| Compound | System | Functional | TS bond length of the new In-O bond [Å] | TS bond length of the new H-O bond [Å] | TS bond length of the new H-C bond [Å] | Interatomic O-H distance at the TS for the shorter of two bonds that break [Å] | Transition-state O-H bond length, longer of the two bonds broken [Å] | Saddle-point distance R(In···C) of the bond broken in the reaction [Å] |
|---|---|---|---|---|---|---|---|---|
| low-cristobalite SiO₂(101) carrying 4.9 single (Q³) SiOH groups per 100 Å² | reaction O-InMe(dmp)* + H2O → O-In(OH)(dmp)* + CH4 (co-reactant's ligand exchange; following O-H* + InMe2(dmp) → O-InMe(dmp)* + CH4; the grafted In is bonded to one O of the surface; dmp = 3-dimethylaminopropyl), calculated in a cell of 1.63 square nanometers | r2SCAN+rVV10 | 2.28 | 1.54 | 1.35 | 1.01 | 1.31 | 2.37 |